Computed values

La3Pd4Hg4 (space group Immm) was studied in SevenNet-0 (machine-learned potential), where its Hill shear modulus equals 12.47 GPa, its Hill-averaged Young's modulus equals 35.48 GPa, its νH equals 0.423, its longitudinal wave speed cL in a polycrystal equals 2.998 km/s, its transverse acoustic velocity vT in polycrystalline form equals 1.094 km/s and its ΘD (elastic) equals 128.5 K. Within EAM (force field), PtNi3Cu2 (space group P-3m1) is found to have a Hill shear modulus of 70.58 GPa, a Hill-averaged Young's modulus of 187.8 GPa, an elastic modulus C11 of 305.7 GPa, an elastic modulus C12 of 139.9 GPa, an elastic modulus C13 of 113.1 GPa and an elastic modulus C33 of 313.9 GPa. Within MACE-MPA-0 (machine-learned potential), InNiSr (space group Pnma) is found to have a Hill shear modulus of 21.86 GPa, a Hill-averaged Young's modulus of 56.28 GPa, a νH of 0.287, a longitudinal wave speed cL in a polycrystal of 3.481 km/s, a transverse acoustic velocity vT in polycrystalline form of 1.901 km/s and a ΘD (elastic) of 219.1 K. Hf5ScN4 (space group C2/m) was studied in PET-OMat-S (machine-learned potential), where its Hill shear modulus equals 88.19 GPa, its Hill-averaged Young's modulus equals 228.3 GPa, its νH equals 0.294, its longitudinal wave speed cL in a polycrystal equals 5.063 km/s, its transverse acoustic velocity vT in polycrystalline form equals 2.733 km/s and its ΘD (elastic) equals 377.1 K. Within optPBE-vdW, B4P2AsSb (space group P3m1) is found to have a Hill shear modulus of 119.8 GPa, a Hill-averaged Young's modulus of 273.9 GPa, an elastic modulus C11 of 300.8 GPa, an elastic modulus C12 of 48.59 GPa and an elastic modulus C13 of 23.88 GPa. Within PET-OMat-S (machine-learned potential), Al2Cu3RhTi2 (space group P3m1) is found to have a Hill shear modulus of 55.93 GPa, a Hill-averaged Young's modulus of 147.1 GPa, an elastic modulus C11 of 219.4 GPa, an elastic modulus C12 of 95.56 GPa, an elastic modulus C13 of 80.32 GPa and an elastic modulus C33 of 240.4 GPa. AlMo3Nb3V (space group R3) was studied in MACE-MPA-0 (machine-learned potential), where its Hill shear modulus equals 68.84 GPa, its Hill-averaged Young's modulus equals 183.9 GPa, its elastic modulus C11 equals 273.6 GPa, its elastic modulus C12 equals 138.8 GPa, its elastic modulus C13 equals 152.3 GPa and its elastic modulus C33 equals 247.1 GPa. Within PET-OMat-S+D3(BJ) (machine-learned potential), Ca2LaInS4 (space group Imma) (Imma order with 62% unlike pairs) is found to have a Hill shear modulus of 25.51 GPa, a Hill-averaged Young's modulus of 65.65 GPa, a frequency of the highest optical mode at Γ in the computed cell of 282.6 cm-1, an energy relative to the P2/m ordering of 5.390 meV atom⁻¹, a νH of 0.287 and a longitudinal wave speed cL in a polycrystal of 4.673 km/s.